We ran r2SCAN on melilite-type Gd2Be2GeO7 and found that its electrons per atom (filled shells, Gd 5d) is 1.1, its band centre from the valence band top (filled shells, Gd 5d) is -2.24 eV, its electrons per atom (filled shells, Gd 4f) is 7.1, its band centre from the valence band top (filled shells, Gd 4f) is -2.08 eV, its electrons per atom (filled shells, Ge 4s) is 0.5 and its band centre from the valence band top (filled shells, Ge 4s) is -7.16 eV.
When Tl2AgMoCl6 (R-3m) is calculated with r2SCAN+U+rVV10, the electrons per atom (filled shells, Tl 6s) is 2.0, the band centre from the valence band top (filled shells, Tl 6s) is -3.65 eV, the electrons per atom (filled shells, Tl 6p) is 0.7, the electrons per atom (filled shells, Ag 4d) is 9.9, the band centre from the valence band top (filled shells, Ag 4d) is -1.86 eV and the electrons per atom (filled shells, Mo 4d) is 4.6.
When C9H15N3O6S (P-1) is calculated with r2SCAN+rVV10, the electrons per atom (filled shells, C 2p) is 2.5, the band centre from the valence band top (filled shells, C 2p) is -5.80 eV, the electrons per atom (filled shells, H 1s) is 0.5, the band centre from the valence band top (filled shells, H 1s) is -7.19 eV, the electrons per atom (filled shells, O 2p) is 4.8 and the band centre from the valence band top (filled shells, O 2p) is -3.37 eV.
When Rb3Np3ZrSe8 (R-3m) is calculated with r2SCAN+rVV10, the electrons per atom (filled shells, Rb 4p) is 6.0, the band centre from the valence band top (filled shells, Rb 4p) is -11.74 eV, the electrons per atom (filled shells, Np 6d) is 1.9, the electrons per atom (filled shells, Np 5f) is 4.2, the band centre from the valence band top (filled shells, Np 5f) is -0.63 eV and the electrons per atom (filled shells, Zr 4d) is 2.6.
When KLaS2 (R-3m) is calculated with r2SCAN+rVV10, the electrons per atom (filled shells, K 3p) is 6.0, the band centre from the valence band top (filled shells, K 3p) is -12.36 eV, the electrons per atom (filled shells, La 5d) is 1.7, the electrons per atom (filled shells, La 4f) is 0.2, the band centre from the valence band top (filled shells, La 4f) is -0.52 eV and the electrons per atom (filled shells, S 3p) is 4.9.
When CsPuH2Cl8 (P-1) is calculated with r2SCAN+rVV10, the electrons per atom (filled shells, Cs 5p) is 6.0, the band centre from the valence band top (filled shells, Cs 5p) is -5.76 eV, the electrons per atom (filled shells, Pu 6d) is 2.5, the electrons per atom (filled shells, Pu 5f) is 4.8, the band centre from the valence band top (filled shells, Pu 5f) is -1.22 eV and the electrons per atom (filled shells, H 1s) is 0.4.
We ran r2SCAN+rVV10 on C11H12Cl3NO3 (P-1) and found that its electrons per atom (filled shells, N 2p) is 3.8, its band centre from the valence band top (filled shells, N 2p) is -4.98 eV, its electrons per atom (filled shells, Cl 3p) is 5.0 and its band centre from the valence band top (filled shells, Cl 3p) is -2.98 eV.
We ran r2SCAN on ScZrGa3 (Cmcm) and found that its electrons per atom (filled shells, Ga 4p) is 2.3 and its band centre from the Fermi level (filled shells, Ga 4p) is -3.27 eV.
We ran r2SCAN+U on NbV3O8 (Cm) and found that its electrons per atom (filled shells, Nb 4d) is 2.5, its band centre from the valence band top (filled shells, Nb 4d) is -5.80 eV, its electrons per atom (filled shells, V 3d) is 3.0, its band centre from the valence band top (filled shells, V 3d) is -3.21 eV, its electrons per atom (filled shells, O 2p) is 4.9 and its band centre from the valence band top (filled shells, O 2p) is -4.28 eV.
We ran r2SCAN+rVV10 on C7H5N4Tl (C2/c) and found that its electrons per atom (filled shells, Tl 6s) is 1.9, its band centre from the valence band top (filled shells, Tl 6s) is -2.79 eV, its electrons per atom (filled shells, Tl 6p) is 0.6, its band centre from the valence band top (filled shells, Tl 6p) is -3.38 eV, its electrons per atom (filled shells, C 2p) is 2.8 and its band centre from the valence band top (filled shells, C 2p) is -4.52 eV.
We ran r2SCAN on YAgSnS3 (C2/m) and found that its electrons per atom (filled shells, S 3p) is 4.8 and its band centre from the valence band top (filled shells, S 3p) is -2.94 eV.
When Y3Co4Si4 (Immm) is calculated with r2SCAN, the electrons per atom (filled shells, Y 4d) is 2.2, the band centre from the Fermi level (filled shells, Y 4d) is -2.61 eV, the electrons per atom (filled shells, Co 3d) is 8.0, the band centre from the Fermi level (filled shells, Co 3d) is -1.91 eV, the electrons per atom (filled shells, Si 3p) is 3.0 and the band centre from the Fermi level (filled shells, Si 3p) is -3.25 eV.
When Rb2TlInSe4 (I-4) is calculated with r2SCAN+rVV10, the electrons per atom (filled shells, Rb 4p) is 6.0, the band centre from the valence band top (filled shells, Rb 4p) is -10.61 eV, the electrons per atom (filled shells, Tl 6s) is 1.2, the band centre from the valence band top (filled shells, Tl 6s) is -6.36 eV, the electrons per atom (filled shells, Tl 6p) is 1.6 and the electrons per atom (filled shells, In 5s) is 1.0.
When Tl4Ce3InSe8 (R-3m) is calculated with r2SCAN+rVV10, the electrons per atom (filled shells, In 5s) is 1.0, the band centre from the Fermi level (filled shells, In 5s) is -6.10 eV, the electrons per atom (filled shells, In 5p) is 1.5, the electrons per atom (filled shells, Se 4p) is 4.5 and the band centre from the Fermi level (filled shells, Se 4p) is -2.69 eV.
We ran r2SCAN on HfMnSi (Pnma) and found that its electrons per atom (filled shells, Hf 5d) is 3.3, its band centre from the Fermi level (filled shells, Hf 5d) is -2.49 eV, its electrons per atom (filled shells, Mn 3d) is 5.7, its band centre from the Fermi level (filled shells, Mn 3d) is -2.79 eV, its electrons per atom (filled shells, Si 3p) is 3.2 and its band centre from the Fermi level (filled shells, Si 3p) is -3.51 eV.
We ran r2SCAN+rVV10 on K2Li2USe4 (C2/m) and found that its electrons per atom (filled shells, K 3p) is 6.0, its band centre from the valence band top (filled shells, K 3p) is -14.41 eV, its electrons per atom (filled shells, U 6d) is 2.4, its electrons per atom (filled shells, U 5f) is 2.9, its band centre from the valence band top (filled shells, U 5f) is -1.02 eV and its electrons per atom (filled shells, Se 4p) is 4.9.
When Cs3AcSc2Te6 (C2/m) is calculated with r2SCAN+rVV10, the electrons per atom (filled shells, Cs 5p) is 6.0, the band centre from the valence band top (filled shells, Cs 5p) is -8.80 eV, the electrons per atom (filled shells, Sc 3d) is 1.6, the band centre from the valence band top (filled shells, Sc 3d) is -1.66 eV, the electrons per atom (filled shells, Ac 6d) is 1.9 and the electrons per atom (filled shells, Ac 5f) is 0.5.
When In(IO3)2(OH)·H2O (P-1) is calculated with r2SCAN+rVV10, the electrons per atom (filled shells, In 5s) is 0.5, the band centre from the valence band top (filled shells, In 5s) is -5.33 eV, the electrons per atom (filled shells, In 5p) is 0.8, the band centre from the valence band top (filled shells, In 5p) is -3.77 eV, the electrons per atom (filled shells, H 1s) is 0.3 and the band centre from the valence band top (filled shells, H 1s) is -5.99 eV.
When ordered Mg0.5Zn0.5Rh (P4/mmm) is calculated with r2SCAN, the electrons per atom (filled shells, Rh 4d) is 8.8, the band centre from the Fermi level (filled shells, Rh 4d) is -1.83 eV, the electrons per atom (filled shells, Zn 3d) is 10 and the band centre from the Fermi level (filled shells, Zn 3d) is -6.58 eV.
When CaRh6SiSb3 (P-6m2) is calculated with r2SCAN, the electrons per atom (filled shells, Sb 5p) is 3.4 and the band centre from the Fermi level (filled shells, Sb 5p) is -4.37 eV.
When VSiO(PO4)2 (P4/ncc) is calculated with r2SCAN+U, the electrons per atom (filled shells, O 2p) is 4.9 and the band centre from the valence band top (filled shells, O 2p) is -4.65 eV.
When Sr3Ca5Mn3Fe5O24 (P1) is calculated with r2SCAN+U, the electrons per atom (filled shells, Mn 3d) is 4.8, the band centre from the Fermi level (filled shells, Mn 3d) is -4.07 eV, the electrons per atom (filled shells, Fe 3d) is 5.6, the band centre from the Fermi level (filled shells, Fe 3d) is -5.98 eV, the electrons per atom (filled shells, O 2p) is 5.1 and the band centre from the Fermi level (filled shells, O 2p) is -2.60 eV.
We ran r2SCAN on Th3Sb2N2 (C2/m) and found that its electrons per atom (filled shells, Sb 5p) is 3.7, its band centre from the valence band top (filled shells, Sb 5p) is -1.97 eV, its electrons per atom (filled shells, N 2p) is 3.8 and its band centre from the valence band top (filled shells, N 2p) is -3.36 eV.
We ran r2SCAN on MgV4S8 (P-1) and found that its electrons per atom (filled shells, V 3d) is 3.7, its band centre from the valence band top (filled shells, V 3d) is -2.52 eV, its electrons per atom (filled shells, S 3p) is 4.7 and its band centre from the valence band top (filled shells, S 3p) is -3.35 eV.
We ran r2SCAN on CaCuZn2 (Cmcm) and found that its electrons per atom (filled shells, Cu 3d) is 9.8, its band centre from the Fermi level (filled shells, Cu 3d) is -3.35 eV, its electrons per atom (filled shells, Zn 3d) is 10 and its band centre from the Fermi level (filled shells, Zn 3d) is -7.37 eV.
We ran r2SCAN on Ni2In-type SrH2 and found that its electrons per atom (filled shells, H 1s) is 1.6 and its band centre from the valence band top (filled shells, H 1s) is -2.66 eV.
We ran r2SCAN on Mg4Pd3Ga (P4/mmm) and found that its electrons per atom (filled shells, Pd 4d) is 9.7, its band centre from the Fermi level (filled shells, Pd 4d) is -3.25 eV, its electrons per atom (filled shells, Ga 4s) is 1.6, its band centre from the Fermi level (filled shells, Ga 4s) is -6.03 eV, its electrons per atom (filled shells, Ga 4p) is 2.8 and its band centre from the Fermi level (filled shells, Ga 4p) is -3.02 eV.
When AmSiF7 (P21) is calculated with r2SCAN, the electrons per atom (filled shells, Am 6d) is 0.9, the band centre from the valence band top (filled shells, Am 6d) is -5.69 eV, the electrons per atom (filled shells, Am 5f) is 6.1, the band centre from the valence band top (filled shells, Am 5f) is -0.45 eV, the electrons per atom (filled shells, Si 3p) is 0.6 and the band centre from the valence band top (filled shells, Si 3p) is -7.53 eV.
We ran r2SCAN on ScTi3Rh4 (P4/mmm) and found that its electrons per atom (filled shells, Sc 3d) is 1.8, its band centre from the Fermi level (filled shells, Sc 3d) is -2.94 eV, its electrons per atom (filled shells, Ti 3d) is 2.7, its band centre from the Fermi level (filled shells, Ti 3d) is -2.80 eV, its electrons per atom (filled shells, Rh 4d) is 8.3 and its band centre from the Fermi level (filled shells, Rh 4d) is -3.48 eV.
We ran r2SCAN+rVV10 on Fr3Br2F (Cmcm) and found that its electrons per atom (filled shells, Br 4p) is 5.8, its band centre from the valence band top (filled shells, Br 4p) is -0.62 eV, its electrons per atom (filled shells, F 2p) is 5.8 and its band centre from the valence band top (filled shells, F 2p) is -1.48 eV.
When Rb2Cu(CO3)2 (C2/m) is calculated with r2SCAN+U, the electrons per atom (filled shells, Rb 4p) is 6.0, the band centre from the valence band top (filled shells, Rb 4p) is -9.00 eV, the electrons per atom (filled shells, Cu 3d) is 9.3, the band centre from the valence band top (filled shells, Cu 3d) is -3.59 eV, the electrons per atom (filled shells, C 2p) is 1.4 and the band centre from the valence band top (filled shells, C 2p) is -6.02 eV.
When Cs2RbGe2Cl7 (C2/m) is calculated with r2SCAN+rVV10, the electrons per atom (filled shells, Cs 5p) is 6.0, the band centre from the valence band top (filled shells, Cs 5p) is -8.26 eV, the electrons per atom (filled shells, Rb 4p) is 6.0, the band centre from the valence band top (filled shells, Rb 4p) is -10.94 eV, the electrons per atom (filled shells, Ge 4s) is 1.9 and the band centre from the valence band top (filled shells, Ge 4s) is -6.49 eV.